compound	space group	functional	result
CaMoRuP2	I-4m2	DFT (r2SCAN)	molybdenum 4d occupation number per atom 5.8; centroid of the occupied Mo 4d PDOS (EF = 0) -2.58 eV; ruthenium 4d occupation number per atom 7.6; centroid of the occupied Ru 4d PDOS (EF = 0) -2.71 eV; phosphorus 3p occupation number per atom 3.6; centroid of the occupied P 3p PDOS (EF = 0) -4.71 eV
AuCrGeSe3	Cmcm	DFT (r2SCAN)	gold 5d occupation number per atom 9.5; centre of gravity of the occupied Au 5d states with respect to the top of the valence band -4.26 eV; chromium 3d occupation number per atom 4.7; centre of gravity of the occupied Cr 3d states with respect to the top of the valence band -2.57 eV; germanium 4s occupation number per atom 1.8; centre of gravity of the occupied Ge 4s states with respect to the top of the valence band -7.42 eV
C6H16GaNO	P2_1	r²SCAN+rVV10	gallium 4p occupation number per atom 1.1; centre of gravity of the occupied Ga 4p states with respect to the top of the valence band -3.07 eV; carbon 2p occupation number per atom 3.2; centre of gravity of the occupied C 2p states with respect to the top of the valence band -4.26 eV; oxygen 2p occupation number per atom 4.8; centre of gravity of the occupied O 2p states with respect to the top of the valence band -2.36 eV
MgZr3O	Cmcm	DFT (r2SCAN)	zirconium 4d occupation number per atom 3.1; centroid of the occupied Zr 4d PDOS (EF = 0) -1.54 eV; oxygen 2p occupation number per atom 4.8; centroid of the occupied O 2p PDOS (EF = 0) -7.16 eV
SrCu2GeP	I4mm	DFT (r2SCAN)	copper 3d occupation number per atom 9.7; centroid of the occupied Cu 3d PDOS (EF = 0) -3.40 eV; germanium 4s occupation number per atom 1.6; centroid of the occupied Ge 4s PDOS (EF = 0) -8.88 eV; germanium 4p occupation number per atom 3.5; centroid of the occupied Ge 4p PDOS (EF = 0) -3.12 eV
C12H13NO8	P-1	r²SCAN+rVV10	carbon 2p occupation number per atom 2.5; centre of gravity of the occupied C 2p states with respect to the top of the valence band -4.78 eV; hydrogen 1s occupation number per atom 0.6; centre of gravity of the occupied H 1s states with respect to the top of the valence band -5.61 eV; oxygen 2p occupation number per atom 4.7; centre of gravity of the occupied O 2p states with respect to the top of the valence band -3.22 eV
La2YHfAs4	P2/m	r²SCAN+rVV10	lanthanum 5d occupation number per atom 2.0; lanthanum 4f occupation number per atom 0.2; centroid of the occupied La 4f PDOS (EF = 0) -2.07 eV; yttrium 4d occupation number per atom 2.0; hafnium 5d occupation number per atom 2.7; arsenic 4s occupation number per atom 1.5
LaPdF6	Fm-3m	DFT (r2SCAN)	fluorine 2p occupation number per atom 5.5; centre of gravity of the occupied F 2p states with respect to the top of the valence band -4.00 eV
NaMn2InBr6	C2/c	r²SCAN+U+rVV10	manganese 3d occupation number per atom 5.2; centre of gravity of the occupied Mn 3d states with respect to the top of the valence band -4.01 eV; indium 5s occupation number per atom 1.9; centre of gravity of the occupied In 5s states with respect to the top of the valence band -2.13 eV; indium 5p occupation number per atom 0.9; bromine 4p occupation number per atom 5.6
Ni2Mn3Nb(PO4)6	P1	r²SCAN+U	phosphorus 3p occupation number per atom 1.0; centre of gravity of the occupied P 3p states with respect to the top of the valence band -6.18 eV; oxygen 2p occupation number per atom 5.0; centre of gravity of the occupied O 2p states with respect to the top of the valence band -4.03 eV
ZrRuAs	Pnma	DFT (r2SCAN)	zirconium 4d occupation number per atom 3.1; centroid of the occupied Zr 4d PDOS (EF = 0) -2.69 eV; ruthenium 4d occupation number per atom 7.3; centroid of the occupied Ru 4d PDOS (EF = 0) -2.57 eV; arsenic 4s occupation number per atom 1.4; centroid of the occupied As 4s PDOS (EF = 0) -12.47 eV
Tl2Sr3O6	Pbam	DFT (r2SCAN)	thallium 6s occupation number per atom 0.9; centre of gravity of the occupied Tl 6s states with respect to the top of the valence band -5.02 eV; thallium 6p occupation number per atom 0.8; centre of gravity of the occupied Tl 6p states with respect to the top of the valence band -2.42 eV; oxygen 2p occupation number per atom 5.1; centre of gravity of the occupied O 2p states with respect to the top of the valence band -1.48 eV
BaAgAuZn2	Imm2	DFT (r2SCAN)	zinc 3d occupation number per atom 10; centroid of the occupied Zn 3d PDOS (EF = 0) -7.43 eV
Ti6CuGa2	P-62m	DFT (r2SCAN)	gallium 4p occupation number per atom 2.7; centroid of the occupied Ga 4p PDOS (EF = 0) -2.31 eV
YSeS	P2_1/c	DFT (r2SCAN)	yttrium 4d occupation number per atom 1.8; selenium 4p occupation number per atom 4.3; centroid of the occupied Se 4p PDOS (EF = 0) -4.13 eV; sulfur 3p occupation number per atom 4.8; centroid of the occupied S 3p PDOS (EF = 0) -3.62 eV
La3Au7Si4	C2/m	DFT (r2SCAN)	silicon 3p occupation number per atom 3.1; centroid of the occupied Si 3p PDOS (EF = 0) -3.26 eV
Cu2AgAu4	Pbam	DFT (r2SCAN)	copper 3d occupation number per atom 9.8; centroid of the occupied Cu 3d PDOS (EF = 0) -2.43 eV; silver 4d occupation number per atom 9.9; centroid of the occupied Ag 4d PDOS (EF = 0) -4.56 eV; gold 5d occupation number per atom 9.8; centroid of the occupied Au 5d PDOS (EF = 0) -4.36 eV
CaBiInBr6	P-31c	r²SCAN+rVV10	bromine 4p occupation number per atom 5.5; centre of gravity of the occupied Br 4p states with respect to the top of the valence band -2.45 eV
ThPd	Pnma	DFT (r2SCAN)	thorium 6d occupation number per atom 2.8; centroid of the occupied Th 6d PDOS (EF = 0) -2.24 eV; thorium 5f occupation number per atom 0.5; centroid of the occupied Th 5f PDOS (EF = 0) -2.12 eV; palladium 4d occupation number per atom 9.1; centroid of the occupied Pd 4d PDOS (EF = 0) -3.86 eV
Sc2Cr4Zn3C3	C2/c	DFT (r2SCAN)	carbon 2p occupation number per atom 3.3; centroid of the occupied C 2p PDOS (EF = 0) -4.04 eV
La2Pt3Au4	Fmmm	DFT (r2SCAN)	gold 5d occupation number per atom 9.6; centroid of the occupied Au 5d PDOS (EF = 0) -4.61 eV
Sc2Nb4Zn3C3	C2/c	DFT (r2SCAN)	scandium 3d occupation number per atom 1.8; centroid of the occupied Sc 3d PDOS (EF = 0) -2.17 eV; niobium 4d occupation number per atom 4.3; centroid of the occupied Nb 4d PDOS (EF = 0) -2.81 eV; zinc 3d occupation number per atom 9.9; centroid of the occupied Zn 3d PDOS (EF = 0) -7.02 eV
La8GeTe4S3	R-3m	r²SCAN+rVV10	lanthanum 5d occupation number per atom 2.1; lanthanum 4f occupation number per atom 0.2; centroid of the occupied La 4f PDOS (EF = 0) -2.21 eV; germanium 4s occupation number per atom 1.3; centroid of the occupied Ge 4s PDOS (EF = 0) -7.86 eV; germanium 4p occupation number per atom 2.9
La3AgSi2	Pnma	DFT (r2SCAN)	silicon 3p occupation number per atom 3.1; centroid of the occupied Si 3p PDOS (EF = 0) -1.69 eV